According to r2SCAN+D3(BJ), CdI2-type TiTe₂ (ε_biax = -0.8% in the (0001) plane) has a lowest optical phonon at the zone centre (negative if imaginary) of 103.5 cm⁻¹.